{"formula": "O_i point defect near the interface of a-Al2O3 on a-InGa3Zn2O8", "case": "1.2 Å into the amorphous Al2O3 from interface 2, bonded to 1 Ga + 1 O + 1 Zn at charge +2, bonded to 2 Al + 1 Zn at charge -2", "xc": "HISS", "remark": "one site in one model; includes a wider rearrangement of the stack; not converged with the cell's size; the same calculation in HSE06 missed its lab check", "transition level above valence band of amorphous InGa3Zn2O8 (0/-2) [eV]": 2.70}
{"formula": "cubic RuAl", "sg": "No. 221", "case": "Cr(Ru)", "xc": "DFT-PBEsol", "local magnetic moment of the Cr defect atom along the cell's [μB]": 2.58}
{"formula": "anatase TiO2", "sg": "I41/amd", "case": "Al on Ti's site next to interstitial H, charge 0", "xc": "DFT-r2SCAN", "remark": "such values missed their lab check", "initial-state O 1s binding-energy shift from the perfect crystal (one atom 1.0 Å from the defect's centre) [eV]": 0.64, "initial-state O 1s binding-energy shift from the perfect crystal (one atom 1.6 Å from the defect's centre) [eV]": -0.27, "initial-state O 1s binding-energy shift from the perfect crystal (one atom 2.1 Å from the defect's centre) [eV]": -0.25, "initial-state O 1s binding-energy shift from the perfect crystal (one atom 2.3 Å from the defect's centre) [eV]": -0.32, "initial-state O 1s binding-energy shift from the perfect crystal (one atom 2.6 Å from the defect's centre) [eV]": -0.29, "initial-state O 1s binding-energy shift from the perfect crystal (one atom 2.9 Å from the defect's centre) [eV]": -0.28}
{"formula": "gas-phase dissociative ionization e⁻ + Pd(allyl)(NH2) → Pd(allyl)⁺ + NH2 + 2 e⁻", "xc": "B2GP-PLYP-D3(BJ)//ωB97X-D3(BJ)", "remark": "not checked against measurements", "thermochemical threshold energy at 0 K [eV]": 9.27}